the Si(NH)–O–Si dimer capped with NC on the left and Br on the right (−1% strain) was studied in GGA-PBE, where its ΔE(strain + steric) equals 1.28 eV per dimer and its E_ion equals 6.69 eV. HO–Si(NH)–O–Si–H dimers at +1.5% strain was studied in GGA-PBE, where its ΔE(strain + steric) equals 0.62 eV per dimer and its E_ion equals 3.85 eV. Within GGA-PBE, the S-bridged dimer H₂N-Si-S-Si-Br is found to have a ΔE(strain + steric) of 0.86 eV per dimer and an E_ion of 5.35 eV.